{"compound": "CsRbCoBr4", "space_group": "P21/m", "method": "r2SCAN+U+rVV10", "largest spin moment within a sphere [μB]": 2.58}
{"compound": "orthorhombic PtGeS", "space_group": "No. 29", "method": "r2SCAN", "bulk modulus [GPa]": 147}